Computed values

Q: What does r²SCAN give for CaPr2S4 (space group I-42d)?
A: The formation energy from the elements is -2.4 eV/atom.

Task: estimate the r2SCAN+rVV10 result for ThC7 (space group C2/m).
Answer: D_calc 6.13 g cm⁻³, decomposition energy (negative if stable) 68 meV per atom, cohesive energy Ec 7.63 eV/atom and DOS at EF 0.27 per eV per atom